Q: What does DD-RSH-CAM give for a ruthenium substitutional on germanium (RuGe) in cristobalite-like germanium(IV) selenide (space group I-42d, #122) (remark: a lower state may be missing)?
A: The zero-phonon line for hole capture in charge state -1 is 1.54 eV, the reorganisation energy λ for hole capture by a centre of charge -1 is 0.46 eV, the average vibrational quantum for hole capture by a center of charge -1 is 19 meV, the lower bound on the Huang–Rhys factor S for hole capture in charge state -1 is 23.4, the classical hole capture barrier (q = -1) is 0.65 eV and the emission peak energy for radiative hole capture in charge state -1 is 1.09 eV.

Task: estimate the HSE06 result for an antimony substitutional on zinc (SbZn) in cubic ordered ZnSe0.25S0.75 (space group P-43m, #215) (chemically ordered alloy).
Answer: zero-phonon line for hole capture in charge state 0 2.12 eV, reorganisation energy λ for hole capture by a centre of charge 0 0.55 eV, average vibrational quantum for hole capture by a center of charge 0 20 meV, lower bound on the Huang–Rhys factor S for hole capture in charge state 0 27.7, classical hole capture barrier (q = 0) 1.11 eV and emission peak energy for radiative hole capture in charge state 0 1.57 eV

Task: estimate the HSE06 result for cobalt at an interstitial site (Co_i) in tetragonal ordered In0.5Al0.5P (space group P-4m2, #115) (remark: a lower state may be missing; this method missed its lab check on levels).
Answer: zero-phonon line for hole capture in charge state 0 1.90 eV, reorganisation energy λ for hole capture by a centre of charge 0 0.29 eV, average vibrational quantum for hole capture by a center of charge 0 30 meV, lower bound on the Huang–Rhys factor S for hole capture in charge state 0 9.5, classical hole capture barrier (q = 0) 2.25 eV and emission peak energy for radiative hole capture in charge state 0 1.61 eV

Q: What does DD-RSH-CAM give for Co on Mg's site in MgZnO2 (space group Pmc21) (an ordered alloy) (remark: this method missed its lab check on levels)?
A: The zero-phonon line energy E_ZPL for capture of an electron by the defect with charge +1 is 2.92 eV, the relaxation energy E_rel (electron capture, initial charge +1) is 1.23 eV, the average phonon energy ⟨ħω⟩ for electron trapping at a defect of charge +1 is 78 meV, the lower bound on the Huang–Rhys factor S for electron capture in charge state +1 is 15.8, the configuration-coordinate crossing-point barrier for electron capture by the +1 charge state is 0.59 eV and the peak emission energy Eem for electron capture at charge +1 (if radiative) is 1.70 eV.

Task: estimate the DD-RSH-CAM result for interstitial Pd in rhombohedral LaAlO3 (space group R-3c) (remark: a lower state may be missing; this method missed its lab check on levels).
Answer: zero-phonon line for hole capture in charge state +1 3.32 eV, reorganisation energy λ for hole capture by a centre of charge +1 1.37 eV, average vibrational quantum for hole capture by a center of charge +1 72 meV, lower bound on the Huang–Rhys factor S for hole capture in charge state +1 19.1, classical hole capture barrier (q = +1) 0.69 eV and emission peak energy for radiative hole capture in charge state +1 1.95 eV

Q: What does HSE06 give for an antimony substitutional on zinc (SbZn) in tetragonal ordered Mg0.5Zn0.5Se (space group P-4m2, #115) (chemically ordered alloy)?
A: The zero-phonon line for hole capture in charge state 0 is 2.04 eV, the reorganisation energy λ for hole capture by a centre of charge 0 is 0.76 eV, the average vibrational quantum for hole capture by a center of charge 0 is 17 meV, the lower bound on the Huang–Rhys factor S for hole capture in charge state 0 is 43.5, the classical hole capture barrier (q = 0) is 0.55 eV and the emission peak energy for radiative hole capture in charge state 0 is 1.29 eV.